Bi2 Ca1 Li2 Na2 (R-3m, #166) / SCAN+rVV10 / mean electron effective mass: 0.07 m_e
Be1 Mg4 Se5 (I-4, #82) / DFT (r2SCAN) / mean electron effective mass: 0.21 m_e
Al1 O3 Sc1 (R-3c, #167) / WC / mean electron effective mass: 2.01 m_e
y-Y₂Si₂O₇ / DFT (r2SCAN) / mean electron effective mass: 0.49 m_e
Mg2 O4 Sn1 Zn1 (P2/m, #10), at 16 GPa / hybrid DFT (HSE06) / mean electron effective mass: 0.37 m_e
Cl4 I2 Na2 Sn1 (I4/mmm, #139) / DFT (PBEsol) / mean electron effective mass: 0.33 m_e
SnSeO (P31), -1% biaxial strain in the (0001) plane / DFT (PBEsol) / mean electron effective mass: 0.23 m_e
H1 In1 Na1 P1 (P6₃mc, #186) / DFT (r2SCAN) / mean electron effective mass: 0.15 m_e
skippenite (Bi2Se2Te) (R-3m), +3.6% uniaxial strain along [0001] / rVV10 / mean electron effective mass: 0.11 m_e
beta-CuCNS (P6₃mc, #186), +3.38% shear strain between [0001] and [11-20] / DFT (PBEsol) / mean electron effective mass: 0.77 m_e
Ge1 Hf2 O8 Si1 (I-4, #82) / DFT (r2SCAN) / mean electron effective mass: 1.40 m_e
Be2 S7 Zn5 (R3m, #160), +1% biaxial strain in the (0001) plane / DFT (r2SCAN) / mean electron effective mass: 0.26 m_e
Ca1 Cl6 Na1 Sb1 (P312, #149) / TASK / mean electron effective mass: 2.25 m_e
K1 Rb1 S4 Sc2 (P-6m2, #187) / DFT (r2SCAN) / mean electron effective mass: 0.72 m_e
GaBr2 (Cm), on the lattice of GaI2 / r²SCAN+rVV10 (remark: doubtful) / mean electron effective mass: 1.14 m_e
B4 C1 Cl6 O1 (R3m, #160), +3% shear strain between [0001] and [11-20] / rVV10 (remark: doubtful: the result may have an error that comes from the set-up or the analysis) / mean electron effective mass: 2.68 m_e
F5 Ga1 Zn1 (Immm, #71), -1.5% uniaxial strain along [100] / PBEsol+D3(BJ) / mean electron effective mass: 0.42 m_e
As1 Ca1 O6 P1 (P312, #149) / vdW-DF3-opt2 / mean electron effective mass: 0.57 m_e
C₆H₂₂Br₄N₂Sn (P-1, #2), at 1 GPa / EV93 / mean electron effective mass: 1.26 m_e
rhombohedral S (R-3, #148), +0.75% biaxial strain in the (0001) plane / r²SCAN+D3(BJ) / mean electron effective mass: 0.97 m_e
C18H8B2N4O4 (P-1), at 1 GPa / HSEsol (remark: doubtful) / mean electron effective mass: 2.13 m_e
beta-cristobalite SiO2 (I-42d), +6.75% shear strain between [100] and [001] / DFT (r2SCAN) / mean electron effective mass: 0.55 m_e; vs experimental value: SiO2 (amorphous): electron mass = 0.5 m_e (film, tunnelling effective mass, thermally grown thin oxide, Fowler-Nordheim tunnelling)
Al6 As5 B1 P2 (Imm2, #44), +0.5% biaxial strain in the (001) plane / DFT (PBEsol) / mean electron effective mass: 0.34 m_e
C₃H₆N₈ (P-1, #2), at 1 GPa / HSEsol / mean electron effective mass: 3.90 m_e
Mo2 S1 Se2 Te1 (P3m1, #156), +1% biaxial strain in the (0001) plane / rev-vdW-DF2 / mean electron effective mass: 0.66 m_e
K3 Se4 Ta1 (I-42m, #121) / hybrid DFT (HSE06) / mean electron effective mass: 1.01 m_e
Ag1 Cl2 F4 Fr1 Sn1 (C2, #5) / DFT (PBEsol) / mean electron effective mass: 0.62 m_e
Ge1 O8 Si2 Zr1 (P3, #143) / optB88-vdW / mean electron effective mass: 0.95 m_e
Ag1 Cu2 Fr1 S2 (C2/c, #15), P-1 order / mBEEF (remark: doubtful) / mean electron effective mass: 0.52 m_e
Br1 F1 Sn1 (P2₁/m, #11) / DFT (LDA) / mean electron effective mass: 0.29 m_e
CaCdPH (R-3m), on the lattice of CaZnPH / AM05 (remark: doubtful: the gap is so narrow that the bands may be inverted) / mean electron effective mass: 0.50 m_e
HfGeSi2O8 (Pm) / mTASK / mean electron effective mass: 0.70 m_e